Calculated properties

r2SCAN run on diamond-cubic Ge [Fd-3m], Al on Ge's site next to N on Ge's site, at the measured lattice, charge -2 (remark: such values missed their lab check; one k-point can split like atoms by about 0.3 eV) finished: ΔE_B(Ge 2p) relative to the perfect crystal (initial state, mean of 2 atoms 4.0 Å from the defect centre) = -0.23 eV, germanium 2p initial-state chemical shift in binding energy, referenced to the perfect lattice and averaged over the 2 atoms in the lower-valued of 2 distinct sets lying 4.6 Å from the centre of the defect = -0.65 eV, initial-state Ge 2p core-level binding energy shift relative to the pristine crystal, averaged over 2 atoms at 4.6 Å from the defect center (higher value of 2 inequivalent site types at that distance) = -0.51 eV, ΔE_B(Ge 2p) relative to the perfect crystal (initial state, mean of 2 atoms 4.7 Å from the defect centre) = -0.22 eV
rev-vdW-DF2//r2SCAN+rVV10 run on α-quartz SiO2(0001) surface with 9.7 geminal OH groups per nm², etch step (*O)SiF3 + NH3(g) → *OH + SiF3(NH2)(g) (NH3 breaking the last Si-O back bond; once the site has reacted with 1 HF), 1.44 nm² cell (remark: not checked against measurements; a better way to the gas may need less) finished: desorption energy E_des of the volatile product = 0.80 eV
r2SCAN+rVV10 run on amorphous Al2O3, reaction Al-O + HBr → Al-Br + H-O of one molecule with one Al-O bond, at one 1.72 Å bond picked for a low product, with the attacked Al bonded to 4 O, and the leaving O to 3 Al at angles of 127° and 148° to the bond, in the product (remark: a learned potential made the glass; other bonds change too; the molecule falls apart with no barrier; the attacked bond doesn't fully break) finished: Al–O distance for the scissile bond (attacked to departing atom) = 1.75 Å, Al(attacked)–Br(molecule) distance = 2.78 Å, r(Br_mol···H_transferred) = 3.07 Å, d(O_leaving–H_transferred) = 0.97 Å
HSE06 on r2SCAN geometries run on amorphous InGaZnO4, Ga atom (bonded to 5 O and 1 H; to 6 O without the defect; 2.07 Å from the defect) at an O vacancy holding one H (charge -1; as H on metal; the missing O was bonded to 2 In, 1 Ga and 1 Zn; nearest metals Zn at 1.6 Å, Ga at 2.2 Å, In at 2.4 Å, Ga at 3.1 Å and In at 3.3 Å) (remark: such values missed their lab check; a learned potential made the glass; metals trap two of the electrons, and in HSE06 such forms are almost never as stable as charge +1) finished: ⁷¹Ga NMR quadrupolar coupling parameter C_Q = 20.2 MHz
RPBE//rev-vdW-DF2 run on orthorhombic titanium monosilicide(011) [Pnma], outer planes as cut: Si2/Ti2/Ti2/Si2 at depths of 0.0/0.8/1.5/2.3 Å, axes: 6.5 × 3.6 × 5.0 Å (remark: not checked against measurements) finished: work function = 4.44 eV
r2SCAN run on bcc Mo(110) / about 7 Å of melt-quenched MoO2 / hcp Ru(0001) junction, the lowest in energy of 3 small samples, listed from the bottom up, matched at 14:15 surface cells, strained by up to 1.4%, each crystal's close-packed rows turned from the last one's by 11° (remark: a learned potential made the glass; the film has reacted with the leads) finished: average QTAIM (Bader) charge of the interlayer O atoms = -1.11 e, average QTAIM (Bader) charge of the interlayer Mo atoms = 1.80 e
ωB97M-V//ωB97X-D3(BJ) run on e + HfBr3 → Br + HfBr2+ + 2e (dissociative ionization, gas phase) (remark: not checked against measurements) finished: minimum energy thermochemically required for the reaction at 0 K = 11.85 eV
HISS run on one added water molecule (whole or as two hydroxyls) in amorphous In2O3, at a site beside a void where it rests at charge 0 as two hydroxyls, with O bonded to In at 2.14 Å, In at 2.20 Å, and O bonded to In at 2.15 Å, In at 2.22 Å, In at 2.23 Å (remark: a learned potential made the glass; not checked against measurements, and a related check on crystals missed; one site in one model) finished: energy change on splitting the molecule into two hydroxyl groups = -0.89 eV
r2SCAN+rVV10 run on Fe in place of Ti paired with a vacancy of O at the head-to-tail 90° domain wall on (101) in tetragonal PbTiO3, charge +1, defect at (0.5, 0.5, 0.5) and (0.5, 0.5, 1) of the non-polar parent's cell, one defect per 89 Å² of wall finished: smallest Fe bond length, most stable domain-wall configuration = 1.90 Å, Fe Bader charge at the energetically favoured wall site = 1.80 e, magnetic moment of Fe (at its best place at the wall) = 4.01 μB, minimum bond length at Fe in the domain where the defect is lowest in energy = 1.95 Å, q_Bader(Fe) in the preferred domain = 1.81 e, magnetic moment of Fe (in its preferred domain) = 4.02 μB
r2SCAN + T-matrix and Boltzmann transport run on 4H-SiC [P63mc], Ni on C's site, 4H polytype, quasi-cubic (k) C site, charge +2, Ni relaxed off the site, like an interstitial beside a vacancy, no free-carrier scattering, 1e20 defects/cm³ (remark: this method missed its lab check on dopants that give free carriers) finished: average mass-only phonon-defect scattering rate at 2 THz = 0.22 ns⁻¹, average mass-only phonon-defect scattering rate at 3 THz = 1.3 ns⁻¹, average mass-only phonon-defect scattering rate at 4 THz = 5.6 ns⁻¹, average mass-only phonon-defect scattering rate at 6 THz = 76 ns⁻¹, average mass-only phonon-defect scattering rate at 8 THz = 130 ns⁻¹, average mass-only phonon-defect scattering rate at 12 THz = 53 ns⁻¹
transition-state theory on HSE06-D3(BJ)//r2SCAN+rVV10 run on amorphous HfO2 with 6.7 OH per nm², etch step HF(g) → F (on 1 Hf) + H (on 1 O) (HF splitting its H-F bond, starting over Hf and O), 1.19 nm² cell (remark: not checked against measurements; one patch of a glass that a learned potential made) finished: log10 of the rate constant (s⁻¹) from the adsorbed state at 25 °C = 8.4, log10 of the rate constant (s⁻¹) from the adsorbed state at 250 °C = 10.1, log10 of the rate constant (s⁻¹) from the adsorbed state at 600 °C = 10.9
HSE06 on r2SCAN geometries run on amorphous InGaZnO_x (In/Ga/Zn molar ratio 4/2/3), O atom (bonded to 2 In, 1 Ga and 1 Zn; 3.41 Å from the defect) at interstitial H (charge -1; as a hydroxyl; nearest metals Zn at 2.5 Å, In at 2.7 Å, In at 2.7 Å, In at 2.9 Å and Ga at 3.1 Å) (remark: such values missed their lab check; a learned potential made the glass; it may ionize in a larger cell; metals trap two of the electrons, and in HSE06 such forms are almost never as stable as charge +1) finished: C_Q(¹⁷O) = -3.05 MHz
rev-vdW-DF2 run on decomposition of surface-bound W(CH3)3 to surface-bound W(CH3)2 and CH3 on silicon-terminated tetragonal WSi2(112) (remark: the saddle has no imaginary mode on a rigid slab; further bonds break past the saddle) finished: transition-state W–C bond length for the bond being broken = 2.39 Å, q_ads(TS), net Bader charge = -0.18 e, ZPE correction to E_a,fwd = 0.01 eV
transition-state theory on RPBE//r2SCAN+rVV10 run on fluorinated wurtzite ZnO (10-10) surface with an F coverage of 11.9 nm⁻², ligand transfer F* + SiHCl(CH3)2 → H* + SiFCl(CH3)2, which hands H to a top Zn atom (originally bonded to 4 F and 1 O), 1.34 nm² cell (remark: r2SCAN+rVV10 missed its lab check on barriers; other bonds change too; the surface is metastable, as it has a lower form) finished: log10 of the pseudo-first-order rate constant in s⁻¹ per free site, from the gas at 1 Torr and 150 °C = -14.9, log10 of the pseudo-first-order rate constant in s⁻¹ per free site, from the gas at 1 Torr and 250 °C = -12.0, log10 of the pseudo-first-order rate constant in s⁻¹ per free site, from the gas at 1 Torr and 350 °C = -9.9
rev-vdW-DF2 run on MoCl4* + Al* → MoCl3* + AlCl* step on the (110) surface of Mo (remark: the saddle is only one stage's, and another may be higher; DFT didn't follow the whole path) finished: transition-state Mo–Cl bond length for the bond being broken = 2.44 Å, chlorine-aluminum distance in the activated complex (bond being formed) = 2.87 Å, imaginary frequency of the transition state (magnitude, rigid slab) = 81 1/cm, q_ads(TS), net Bader charge = -1.08 e, ZPE correction to E_a,fwd = -0.02 eV
LDA run on Gd-doped polar orthorhombic HfO2 (Pca2₁) with Gd on 6.25% of cation sites and charge-compensating vacancies on 1.56% of O sites, (111) film at -2% biaxial strain, one quasi-random Hf30Gd2O63 cell, single domain, axis 1 the long one and 3 along the polarization as counted from fluorite (remark: not checked against measurements) finished: d33,eff of a clamped film along the film normal = -2.79 pm/V